First-principles data

Formula	Symmetry	Case	Method	Result
zinc sulfide	P3m1, No. 156	+2% (101̄0) biaxial strain	Stillinger-Weber (force field)	strain energy Es 4.445 meV/atom; avg. in-plane stress (+ = tension) 1.798 GPa
AlRh6Si4	P-6m2	-	PET-MAD-S 1.6 (machine-learned potential)	lowest Γ-point phonon frequency excluding acoustic modes (imaginary reported as negative) 36.12 cm^-1
BaRhSi₂	R3̄m, No. 166	-	r²SCAN	a-axis length 4.098 Å; c-axis length 18.00 Å; mass per unit volume 5.640 g/cc; average nearest-neighbor distance 2.673 Å
Al2Tl2TeSe3	P3m1	-	GGA-PBEsol	volume 24.4 Å^3/atom